Calculated properties

The V_O[0] defect (next to 2 Si and 1 Sn) in SnSi3O8 (Cmmm) (24-atom cell, from the pure elements) was studied in rSCAN (remark: doubtful: it includes the strain energy of another functional's geometry), where its defect formation energy equals 5.21 eV. The S_Al[0] defect in dialuminum trisulfide (R-3c) (30-atom cell, S-rich) was studied in GGA-PBEsol, where its defect formation energy equals 2.22 eV. Within rSCAN, the V_Ga[0] defect (site 2 of 2) in In2GaN3 (P3m1) (36-atom cell, from the pure elements) (remark: doubtful: it includes the strain energy of another functional's geometry) is found to have a defect formation energy of 7.49 eV. The V_O[0] defect (4-fold site) in CdZnSn2O6 (R3) (40-atom cell, from the pure elements) was studied in SevenNet-0+D3(BJ) (machine-learned potential), where its defect formation energy equals 3.76 eV. Within r2SCAN+rVV10, the C_i[0] defect in K2PdC2 (P-3m1) (30-atom cell, from the pure elements) (remark: doubtful) is found to have a defect formation energy of 3.32 eV. Within WC, the H_i[0] defect in zinc monoselenide (I-4m2) (under +1.2% of biaxial strain in the (001) plane, 32-atom cell, Se-rich) (remark: doubtful: it includes the strain energy of another functional's geometry) is found to have a defect formation energy of 2.05 eV. The V_Se[0] defect (site 1 of 2) in SnPb5S4Se2 (P2/m) (24-atom cell, from the pure elements) was studied in r²SCAN, where its defect formation energy equals 2.31 eV. A neutral H vacancy (site 2 of 2) in LiHS (Pmc21) (24-atom cell, from the pure elements) was studied in LDA (remark: doubtful: it includes the strain energy of another functional's geometry), where its defect formation energy equals 1.86 eV. Within PET-OMat-S+D3(BJ) (machine-learned potential), the H_i[0] defect in tetragonal sodium metatantalate (P4/mbm) (30-atom cell, from the pure elements) is found to have a defect formation energy of 2.86 eV. Within r2SCAN+SOC, the V_Pt[0] defect in yttrium platinum antimonide (F-43m) (24-atom cell, from the pure elements) is found to have a defect formation energy of 1.56 eV. A neutral Zn-on-Cd antisite in CdZn3O4 (P3m1) (32-atom cell, from the pure elements) was studied in PBE+D3(BJ) (remark: doubtful: it includes the strain energy of another functional's geometry), where its defect formation energy equals -0.96 eV. A neutral Ca-on-Na antisite in Na3CaYSe4 (P-43m) (36-atom cell, from the pure elements) was studied in r²SCAN, where its defect formation energy equals 0.33 eV.